First-principles data

Compound	Symmetry	Functional	ΔHf [eV/atom]
HfSiC2	P3m1	PBE	-0.14